DFT results

Compound  Symmetry  Method  a-axis length [Å]  Cell length c [Å]
TiRhCu2  I4/mmm  r2SCAN meta-GGA  3.573  8.161
rhombohedral Mg5Zn  R32, #155  r2SCAN meta-GGA  5.345  15.11